Q: What does rev-vdW-DF2//r2SCAN+rVV10 give for MoO2Cl2 adsorbed on a full inhibitor layer of ethanol (bound by EtOH + OH* → C2H5O* + H2O; 3.4 per nm²), less one molecule per cell, on amorphous SiO2 with 4.1 OH per nm² (1.45 nm² cell) (remark: not checked against measurements; one patch of a glass that a learned potential made; the slab has a lower form)?
A: The molecular adsorption energy (negative if bound) is -0.55 eV.

Task: estimate the HSE06-D3(BJ)//r2SCAN+rVV10 result for HfCl4 adsorbed on a full inhibitor layer of aniline (bound by aniline + OH* → C6H6N* + H2O; 4.2 per nm²) on amorphous HfO2 with 6.7 OH per 100 Å² of surface (1.19 nm² supercell) (remark: not checked against measurements; one patch of a glass that a learned potential made).
Answer: molecular adsorption energy (negative if bound) -0.68 eV

Task: estimate the optB88-vdW//r2SCAN+rVV10 result for MoF6 adsorbed on a full inhibitor layer of trimethoxy(propyl)silane (bound by Si(nPr)(OMe)3 → SiC5H13O2* + CH2O* + ½ H2; 2.0 per nm²), less one molecule per cell, on clean tungsten (110) surface (1.48 nm² supercell) (remark: not checked against measurements; the reference layer relaxed to a lower form).
Answer: molecular adsorption energy (negative if bound) -3.62 eV

Task: estimate the rev-vdW-DF2//r2SCAN+rVV10 result for tetrakis(tert-butoxo)hafnium adsorbed on a full inhibitor layer of pyridine (bound by pyridine → pyridine*; 2.5 per nm²), less one molecule per cell, on clean ruthenium (0001) surface (1.57 nm² supercell) (remark: not checked against measurements).
Answer: molecular adsorption energy (negative if bound) -0.73 eV

Q: What does rev-vdW-DF2//r2SCAN+rVV10 give for MoOCl4 adsorbed on bare amorphous Al2O3 substrate (1.11 nm² supercell) (remark: this method missed its lab check on desorption; one patch of a glass that a learned potential made; the adsorbed molecule has a nearly broken bond)?
A: The molecular adsorption energy (negative if bound) is -2.05 eV.

Q: What does optB88-vdW//r2SCAN+rVV10 give for dicarbonyl(cyclopentadienyl)(ethyl)ruthenium adsorbed on NH2/NH3-terminated AlN(0001), with NH2 on 3/4 and NH3 on 1/4 of the topmost Al atoms (1.00 nm² supercell) (remark: not checked against measurements; the polar slab has an unscreened field)?
A: The molecular adsorption energy (negative if bound) is -0.75 eV.

Task: estimate the r2SCAN+rVV10 result for bis(ethylcyclopentadienyl)ruthenium adsorbed on a full inhibitor layer of pyrrole (bound by pyrrole → C4H4N* + ½ H2; 4.0 per nm²) on clean copper (111) surface (1.48 nm² supercell) (remark: not checked against measurements).
Answer: molecular adsorption energy (negative if bound) -1.01 eV

Q: What does rev-vdW-DF2//r2SCAN+rVV10 give for Mo(C6H6)2 adsorbed on a full inhibitor layer of acetylacetone (enol) (bound by Hacac → C5H7O2* + ½ H2; 3.3 per nm²) on clean molybdenum (110) surface (1.54 nm² supercell) (remark: not checked against measurements; a structure isn't fully relaxed)?
A: The molecular adsorption energy (negative if bound) is -0.47 eV.

Q: What does r2SCAN+rVV10 give for MoO2Cl2 adsorbed on a full inhibitor layer of (dimethylamino)trimethylsilane (bound by SiMe3(NMe2) + H* → SiC3H9* + C2H7N; 2.7 per nm²), less one molecule per cell, on amorphous WO3 with 4.1 OH per nm² (a model of tungsten's native oxide) (1.46 nm² cell) (remark: not checked against measurements; one patch of a glass that a learned potential made)?
A: The molecular adsorption energy (negative if bound) is -0.75 eV.

Q: What does optB88-vdW//r2SCAN+rVV10 give for RuO4 adsorbed on a full inhibitor layer of butylamine (bound by BuNH2 → C4H10N* + ½ H2; 5.6 per nm²) on pristine TiN(100) (1.78 nm² supercell) (remark: not checked against measurements)?
A: The molecular adsorption energy (negative if bound) is -2.16 eV.

Task: estimate the HSE06-D3(BJ)//r2SCAN+rVV10 result for MoF6 adsorbed on a full inhibitor layer of acetic acid (bound by AcOH + NH2* → C2H3O2* + NH3; 4.3 per nm²), less one molecule per cell, on amorphous Si3N4, surface groups: 4.3 NH2/nm² + 4.3 NH/nm² (1.16 nm² supercell) (remark: not checked against measurements; one patch of a glass that a learned potential made; the slab has a lower form).
Answer: molecular adsorption energy (negative if bound) -0.69 eV

Task: estimate the HSE06-D3(BJ)//r2SCAN+rVV10 result for H2O adsorbed on a full inhibitor layer of butanethiol (bound by BuSH + OH* → C4H9S* + H2O; 5.6 per nm²) on Cu native-oxide surrogate, Cu2O(100) with 5.6 bridging OH per square nanometer (1.43 nm² supercell) (remark: r2SCAN+rVV10 missed its lab check on layers' densities and losses).
Answer: molecular adsorption energy (negative if bound) -0.13 eV

Q: What does optB88-vdW//r2SCAN+rVV10 give for dichlorobis(cyclopentadienyl)hafnium adsorbed on bare C54-TiSi2(001) (1.57 nm² cell) (remark: not checked against measurements; the adsorbed molecule has a nearly broken bond; the slab has a lower form)?
A: The molecular adsorption energy (negative if bound) is -2.37 eV.

Q: What does r2SCAN+rVV10 give for BCl3 adsorbed on H/Si(110) (1 H on each first-layer Si) (1.25 nm² supercell) (remark: not checked against measurements)?
A: The molecular adsorption energy (negative if bound) is -0.28 eV.

Q: What does HSE06-D3(BJ)//r2SCAN+rVV10 give for HfCl4 adsorbed on a full inhibitor layer of (dimethylamino)trimethylsilane (bound by SiMe3(NMe2) + H* → SiC3H9* + C2H7N; 3.0 per nm²), less one molecule per cell, on hydroxylated monoclinic ZrO2(-111), with 4.5 bridging OH per nm² (1.33 nm² cell) (remark: not checked against measurements; includes a rearrangement of the surface)?
A: The molecular adsorption energy (negative if bound) is -2.56 eV.